Computed values

Crystal	Case	Theory	Result
first intermediate of Ge–O bond scission in Ge(OGeH3)2(OH)-OGeH3 (GeO2 cluster model) by HCl in water	3 further explicit waters, etchant at 1 mol/L, its parts already together, associative path; at this point: adduct	B3LYP-D4/C-PCM	Ge–O(leaving group) distance 1.783 Å; internuclear separation R(Ge–Cl) of the new bond 2.357 Å; entering group–reaction centre–leaving group bond angle 92 °
transition state 2 of the aqueous-phase Ge(OGeH3)(OH)2-OGeH3 + H3PO4 reaction (Ge–O scission, cluster model of GeO2)	3 further explicit waters, etchant at 1 mol/L, associative path; at this point: Ge-O breaks	B3LYP-D4/C-PCM	Ge–O(leaving group) distance 2.619 Å; absolute value of the imaginary frequency 72 cm^-1
the second intermediate in the aqueous cleavage of the Ge-O bond of Ge(OH)F2-OSiH3 (a cluster model of SiGe's oxide) by HCl	3 further explicit waters, etchant at 1 mol/L, its parts already together, associative path; at this point: adduct	B3LYP-D4/C-PCM	Ge–O(leaving group) distance 1.813 Å; internuclear separation R(Ge–Cl) of the new bond 2.261 Å; entering group–reaction centre–leaving group bond angle 97 °
fourth transition state in the aqueous cleavage of the Ge-O bond of Ge(OH)F2-OSiH3 (a cluster model of SiGe's oxide) by acid hydrolysis with H3O⁺	3 further explicit waters, etchant at 1 mol/L, associative path; at this point: Ge-O breaks	B3LYP-D4/C-PCM	Ge–O(leaving group) distance 2.873 Å; absolute value of the imaginary frequency 58 cm^-1
transition state of the gas-phase ligand exchange Rh(C2H4)2(acac) + GeH4 → RhH(C2H4)2 + GeH3OC(CH3)(CHC(CH3)(O))	singlet path, step 2 of 2; acac: acetylacetonate	ωB97X-D3(BJ)	germanium–oxygen distance for the bond that the reaction forms 1.94 Å; Ge-O MBO (bond formed on reaction) 0.54
the first transition state in the aqueous cleavage of the Ge-O bond of Ge(OH)3-OH by H2O2 (keeping its O-O bond)	3 further explicit waters, etchant at 1 mol/L, associative path; at this point: Ge-O forms and H transfer	B3LYP-D4/C-PCM	Ge–O(leaving group) distance 1.823 Å; absolute value of the imaginary frequency 440 cm^-1; interatomic distance r(Ge-O) for the developing bond 2.069 Å; bond angle between the attacking and departing groups 82 °
third intermediate in the aqueous cleavage of the Ge-O bond of GeF3-OSi(OH)3 (a cluster model of a silicate of Ge) by acid hydrolysis with H3O⁺	3 further explicit waters, etchant at 1 mol/L, associative path; at this point: adduct	B3LYP-D4/C-PCM	Ge–O(leaving group) distance 1.965 Å
the second transition state in the aqueous cleavage of the Ge-O bond of Ge(GeH3)(OH)2-OGeH3 (a cluster model of germanium's native oxide) by OH⁻	3 further explicit waters, etchant at 1 mol/L, associative path; at this point: Ge-O breaks	B3LYP-D4/C-PCM	Ge–O(leaving group) distance 2.453 Å; absolute value of the imaginary frequency 85 cm^-1
Ge(OH)-OGeOH cluster model of GeO at the third transition state of germanium–oxygen bond scission by HF2⁻ in water	3 further explicit waters, etchant at 1 mol/L, associative path; at this point: 2 Ge-O bonds form and Ge-O breaks	B3LYP-D4/C-PCM	Ge–O(leaving group) distance 3.556 Å; absolute value of the imaginary frequency 55 cm^-1
the first transition state in the aqueous cleavage of the Ge-O bond of Ge(OH)3-OSiH3 (a cluster model of SiGe's oxide) by water	6 further explicit waters, in pure water, associative path; at this point: Ge-O forms	B3LYP-D4/C-PCM	Ge–O(leaving group) distance 1.791 Å; absolute value of the imaginary frequency 53 cm^-1; interatomic distance r(Ge-O) for the developing bond 2.470 Å; bond angle between the attacking and departing groups 177 °